First-principles data

r2SCAN+rVV10 run on MgSiO3 in non-crystalline form, reaction Si-O + HBr → Si-Br + H-O of one molecule with one Si-O bond, at one 1.64 Å bond picked for a low transition state, with the attacked Si bonded to 4 O, and the leaving O to 1 Si and 2 Mg at angles of 116° and 134° to the bond, at the transition state (remark: a learned potential made the glass; other bonds change too; the highest of 2 saddles; a higher saddle may lie on the way) finished: imaginary normal-mode frequency with the remainder of the glass matrix immobilized = 164 cm^-1, Si···O separation of the attacked centre and the leaving atom = 1.64 Å, Si–Br distance (attacked atom to the molecule's Br) = 3.34 Å, distance between the Br of the molecule and the transferred H = 1.44 Å, r(leaving O···transferred H) = 2.02 Å
r2SCAN+rVV10 run on ZrSiO4 in non-crystalline form, reaction Si-O + NH3 → Si-NH2 + H-O of one molecule with one Si-O bond, at one 1.64 Å bond picked as typical, with the attacked Si bonded to 4 O, and the leaving O to 2 Si at an angle of 120° to the bond, at the transition state (remark: a learned potential made the glass; other bonds change too; the highest of 2 saddles) finished: imaginary normal-mode frequency with the remainder of the glass matrix immobilized = 307 cm^-1, Si···O separation of the attacked centre and the leaving atom = 1.87 Å, Si–N distance (attacked atom to the molecule's N) = 1.81 Å, distance between the N of the molecule and the transferred H = 1.74 Å, r(leaving O···transferred H) = 1.03 Å
r2SCAN+rVV10 run on hydrogenated amorphous silicon carbonitride (SiCN:H) with 21% H (modelled as Si46N32C26H28), reaction Si-C + H2 → Si-H + H-C of one molecule with one Si-C bond, at one 1.91 Å bond picked as typical, with the attacked Si bonded to 2 N and 2 C, and the leaving C to 1 H and 3 Si at angles of 97°, 112° and 127° to the bond, at the transition state (remark: the glass is a bond-switching model; other bonds change too) finished: imaginary normal-mode frequency with the remainder of the glass matrix immobilized = 870 cm^-1, Si···C separation of the attacked centre and the leaving atom = 2.24 Å, Si(attacked)–H(attacking, from the molecule) distance = 1.65 Å, distance between the attacking H of the molecule and the transferred H = 1.16 Å, r(leaving C···transferred H) = 1.26 Å
r2SCAN+rVV10 run on GeSe in non-crystalline form, reaction Ge-Ge + HCl → Ge-Cl + H-Ge of one molecule with one Ge-Ge bond, at one 2.52 Å bond picked as typical, with the attacked Ge bonded to 4 Ge, and the leaving Ge to 2 Se and 2 Ge at angles of 85°, 114° and 120° to the bond, at the transition state (remark: a learned potential made the glass; other bonds change too) finished: imaginary normal-mode frequency with the remainder of the glass matrix immobilized = 811 cm^-1, d(Ge_attacked–Ge_leaving) = 2.98 Å, Ge–Cl distance (attacked atom to the molecule's Cl) = 3.11 Å, distance between the Cl of the molecule and the transferred H = 1.77 Å, r(leaving Ge···transferred H) = 1.90 Å
r2SCAN+rVV10 run on GeSe2 in non-crystalline form, reaction Ge-Se + NH3 → Ge-NH2 + H-Se of one molecule with one Ge-Se bond, at one 2.4 Å bond picked for a low product, with the attacked Ge bonded to 4 Se, and the leaving Se to 1 Se and 1 Ge at an angle of 108° to the bond, at the transition state (remark: a learned potential made the glass; the highest of 2 saddles; a higher saddle may lie on the way) finished: imaginary normal-mode frequency with the remainder of the glass matrix immobilized = 34 cm^-1, Ge···Se separation of the attacked centre and the leaving atom = 3.20 Å, Ge–N distance (attacked atom to the molecule's N) = 2.01 Å, distance between the N of the molecule and the transferred H = 1.03 Å, r(leaving Se···transferred H) = 2.86 Å
r2SCAN+rVV10 run on amorphous WO3, reaction W-O + HBr → W-Br + H-O of one molecule with one W-O bond, at one 1.91 Å bond picked as typical, with the attacked W bonded to 5 O, and the leaving O to 2 W at an angle of 108° to the bond, at the transition state (remark: a learned potential made the glass; its cells are open ones, with large voids; the attacked bond doesn't fully break) finished: imaginary normal-mode frequency with the remainder of the glass matrix immobilized = 721 cm^-1, W···O separation of the attacked centre and the leaving atom = 2.00 Å, W–Br distance (attacked atom to the molecule's Br) = 2.89 Å, distance between the Br of the molecule and the transferred H = 1.62 Å, r(leaving O···transferred H) = 1.37 Å
r2SCAN+rVV10 run on Nb2O5 in non-crystalline form, reaction Nb-O + H2S → Nb-SH + H-O of one molecule with one Nb-O bond, at one 1.94 Å bond picked as typical, with the attacked Nb bonded to 7 O, and the leaving O to 2 Nb at an angle of 166° to the bond, at the transition state (remark: a learned potential made the glass; other bonds change too; the attacked bond doesn't fully break) finished: imaginary normal-mode frequency with the remainder of the glass matrix immobilized = 394 cm^-1, Nb···O separation of the attacked centre and the leaving atom = 2.10 Å, Nb–S distance (attacked atom to the molecule's S) = 2.87 Å, distance between the S of the molecule and the transferred H = 1.51 Å, r(leaving O···transferred H) = 1.31 Å
r2SCAN+rVV10 run on amorphous SiC:H dielectric whose H atomic fraction is 42% (represented by Si40C44H60), reaction Si-H + CH3OH → Si-OCH3 + H2 of one molecule with one Si-H bond, at one 1.48 Å bond picked as typical, with the attacked Si bonded to 1 H and 3 C, and the leaving H to 1 Si, at the transition state (remark: the glass is a bond-switching model) finished: imaginary normal-mode frequency with the remainder of the glass matrix immobilized = 886 cm^-1, Si···H separation of the attacked centre and the leaving atom = 1.69 Å, Si–O distance (attacked atom to the molecule's O) = 1.95 Å, distance between the O of the molecule and the transferred H = 1.33 Å, distance d between the departing hydrogen and the hydrogen being transferred = 0.91 Å
r2SCAN+rVV10 run on HfSiO4 in non-crystalline form, reaction Hf-O + H2S → Hf-SH + H-O of one molecule with one Hf-O bond, at one 1.97 Å bond picked for a low product, with the attacked Hf bonded to 6 O, and the leaving O to 2 Hf at an angle of 107° to the bond, at the transition state (remark: a learned potential made the glass; other bonds change too; the attacked bond doesn't fully break) finished: imaginary normal-mode frequency with the remainder of the glass matrix immobilized = 988 cm^-1, Hf···O separation of the attacked centre and the leaving atom = 2.04 Å, Hf–S distance (attacked atom to the molecule's S) = 3.43 Å, distance between the S of the molecule and the transferred H = 1.63 Å, r(leaving O···transferred H) = 1.28 Å
r2SCAN+rVV10 run on borophosphosilicate glass (BPSG) with 3 B and 2 P atoms per 14 Si atoms (Si28B6P4O75 cell), reaction P-O + CH3OH → P-OCH3 + H-O of one molecule with one P-O bond, at one 1.56 Å bond picked for a low transition state, with the attacked P bonded to 4 O, and the leaving O to 1 P and 1 Si at an angle of 147° to the bond, at the transition state (remark: the glass is a bond-switching model; the highest of 2 saddles; the H passes by way of another atom; a higher saddle may lie on the way) finished: imaginary normal-mode frequency with the remainder of the glass matrix immobilized = 1153 cm^-1, P···O separation of the attacked centre and the leaving atom = 1.62 Å, P–O distance (attacked atom to the molecule's O) = 1.98 Å, distance between the O of the molecule and the transferred H = 1.24 Å, r(leaving O···transferred H) = 3.27 Å
r2SCAN+rVV10 run on amorphous SiO2 network averaging 1/6 OH group per Si atom (model stoichiometry Si36O75H6), reaction Si-OH + CH3OH → Si-OCH3 + H2O of one molecule with one Si-OH bond, at one 1.61 Å bond picked for a low transition state, with the attacked Si bonded to 4 O, and the leaving O to 1 H and 1 Si at an angle of 121° to the bond, at the transition state (remark: the glass is a bond-switching model; the highest of 2 saddles) finished: imaginary normal-mode frequency with the remainder of the glass matrix immobilized = 984 cm^-1, Si···O separation of the attacked centre and the leaving atom = 1.76 Å, Si–O distance (attacked atom to the molecule's O) = 1.82 Å, distance between the O of the molecule and the transferred H = 1.30 Å, r(leaving O···transferred H) = 1.15 Å
r2SCAN+rVV10 run on CaMgSi2O6 in non-crystalline form, reaction Ca-O + HF → Ca-F + H-O of one molecule with one Ca-O bond, at one 2.43 Å bond picked as typical, with the attacked Ca bonded to 7 O, and the leaving O to 1 Si and 3 Ca at angles of 105°, 110° and 117° to the bond, at the transition state (remark: a learned potential made the glass; other bonds change too) finished: imaginary normal-mode frequency with the remainder of the glass matrix immobilized = 209 cm^-1, Ca···O separation of the attacked centre and the leaving atom = 2.54 Å, Ca–F distance (attacked atom to the molecule's F) = 2.89 Å, distance between the F of the molecule and the transferred H = 0.97 Å, r(leaving O···transferred H) = 1.68 Å